Calculated properties

Compound	Space group	System	Method	Remark	Defect formation energy [eV]
LaAg5Zn7	No. 5	neutral zinc vacancy defect (v_{Zn}) (next to 4 Ag, 2 La and 6 Zn), 26-atom supercell, elemental reference states	r2SCAN	-	0.4
MgTi2Pd9	P4/mmm	neutral Pd-on-Mg antisite, 48-atom cell, from the pure elements	HSE06	doubtful: it includes the strain energy of another functional's geometry	2.3
Au2Ga2Sb	P63/mmc	neutral Sb-on-Au antisite, 30-atom cell, from the pure elements	HSE06	doubtful: it includes the strain energy of another functional's geometry	0.8
HfGa2	No. 65	neutral hafnium vacancy defect (v_{Hf}), 36-atom host supercell, Hf-rich regime	r2SCAN	-	2.3
La4SbTe7	P-4m2	neutral La vacancy (next to 9 Te), 24-atom cell, from the pure elements	PBEsol	-	5.6
Cd2HgSeTe2	No. 5	neutral selenium vacancy defect (v_{Se}), 24-atom supercell, elemental reference states	PBEsol	-	1.9
TiSn3S6Se2	C2	neutral S vacancy (site 1 of 3), 24-atom cell, from the pure elements	SevenNet-0 (machine-learned potential)	-	0.7
Mg2AlBiO6	No. 146	neutral magnesium vacancy defect (v_{Mg}) (site 2 of 2), 40-atom supercell, elemental reference states	SevenNet-0 (machine-learned potential)	-	7.1